Q: What does HSE06 hybrid DFT give for Ag5CuAl4 (space group Pm, monoclinic)?
A: The density of states within about 0.4 eV of the Fermi level is 0.231 states/eV per atom.